DFT results

NaSc₂Ti₄Nb₄N₁₁ (No. 164) was studied in r²SCAN, where its density equals 5.96 g/cc, its energy relative to the most stable decomposition products equals 52 meV/atom, its atomisation energy per atom equals 6.48 eV per atom and its DOS at the Fermi level equals 0.17 per eV per atom.

MgAl₂As₂ (No. 194) was studied in r²SCAN, where its density equals 3.55 g/cc and its DOS at the Fermi level equals 0.028 per eV per atom.

Within r²SCAN, Hf4V2O13 (C2/c) is found to have a density of 7.98 g/cc, an energy relative to the most stable decomposition products of 61 meV/atom and an atomisation energy per atom of 7.05 eV per atom.

Within r²SCAN, RuTa4Te4 (Ibam) is found to have a density of 8.58 g/cc, an energy relative to the most stable decomposition products of 22 meV/atom, an atomisation energy per atom of 5.64 eV per atom and a DOS at the Fermi level of 0.48 per eV per atom.